crystal & system & functional & remark & Gibbs free energy of reaction at 25 °C [kJ mol⁻¹] \\
\hline
aqueous reaction with reactants H$_2$O$_2$ and SiH(OSiH$_3$)$_3$ and products Si(OOH)(OSiH$_3$)$_3$ and H$_2$ & undissociated molecules at 1 mol/L in pure water, no explicit solvent & LC-ωPBE-D3(BJ)/SMD//B3LYP-D4 & checked against only a few measurements & -53.6 \\
forward reaction of the aqueous equilibrium Si(NH$_2$)$_3$(NHSi(NH$_2$)$_3$) + H$_2$O ⇌ Si(NH$_2$)$_4$ + Si(OH)(NH$_2$)$_3$ & undissociated molecules at 1 mol/L in pure water, no explicit solvent & LC-ωPBE-D3(BJ)/SMD//B3LYP-D4 & checked against only a few measurements & -39.2 \\
aqueous reaction with reactants HF and Si(OH)(OSiH$_3$)(NHSiH$_3$)$_2$ and products SiH$_3$(OH) and SiF(OH)(NHSiH$_3$)$_2$ & undissociated molecules at 1 mol/L in pure water, no explicit solvent & PBE0-D3(BJ)/SMD//B3LYP-D4 & checked against only a few measurements; the continuum hydrates HF too weakly & -27.5 \\
the aqueous reaction HF + Sn(OH)3(OGa(OH)2(H2O)) → GaF(OH)2(H2O) + Sn(OH)4 & undissociated molecules at 1 mol/L in pure water, no explicit solvent & PBE0-D3(BJ)/SMD//B3LYP-D4 & checked against only a few measurements; the continuum hydrates HF too weakly & -39.5 \\